Calculated properties

HISS gives Ga2CoSe4 (I-42m, no. 121) a calculated band gap of 2.80 eV.
r²SCAN+D3(BJ) gives PtNi2Se6 (R-3, no. 148) a volume of 18.8 Å³/atom.
HISS+SOC predicts that Cs2AuAs (Cmcm) (at 4 GPa) has a calculated smallest direct gap of 1.405 eV.
PBEsol gives ordered Ca2NCl0.5I0.5 (R-3m, no. 166) (+1.2% biaxial strain parallel to (11-20)) an energy relative to the unstrained cell of 2.244 meV/atom and a mean in-plane stress, positive in tension of 1.451 GPa.